Pt (space group Fm-3m), no spin; r²SCAN+rVV10; enthalpy of formation 0.00 eV/atom